Simulation summary

compound, symmetry, case, measured, method, remark, result
hexagonal Zr3AlC3, "P6_3/mmc, #194", -, -, r²SCAN, -, G 119 GPa; Young's modulus E 295 GPa
orthorhombic Tl2TiO3, "Pnma, #62", temperature: 300, -, Boltzmann equation in the hybrid HSE06, -, "phonon ⟨Γ/ω⟩ at 300 K (HSE06, BTE) 11.12 %"
rhombohedral Tc3H, "R-3c, #167", -, -, r²SCAN, -, volume 11 Å3/atom
cubic LiZn2Ge, "F-43m, #216", -, -, r²SCAN, -, calculated band gap 0.0 eV
trigonal CaTa2O6, "P-31m, #162", -, -, r²SCAN, -, clamped-ion dielectric permittivity ε(∞) 3.97; frequency of the lowest-lying optic mode at the zone centre -30 cm^-1; ω_max(Γ) with LO–TO splitting 759 cm^-1
orthorhombic PaTe5, "Cmcm, #63", -, -, rev-vdW-DF2, -, formation energy -0.4 eV atom⁻¹
tetragonal CdZn4O5, "P-4m2, #115", -, -, HSE06, -, volume 13 Å3/atom
orthorhombic PdS2, -, -, -, rev-vdW-DF2, -, magnetic moment per atom 0.0 Bohr magnetons per atom
(0 1 0) orthorhombic ZnIn2GeN4 surface, "Pmn2_1, #31", -, -, r²SCAN+rVV10, -, surface formation energy 1.8 J m-2
tetragonal InTe, "I4/mcm, #140", -, formation enthalpy = -17.2 kcal/mol (298 K), r²SCAN+rVV10, -, formation energy -0.4 eV atom⁻¹
(0 1 2) triclinic Al6WO12 surface, "P1, #1", -, -, r²SCAN, may be polar, surface formation energy 1.7 J m-2
HfZrAl5Si, Pmma, (114) surface, -, r²SCAN, -, surface formation energy 1.4 J m-2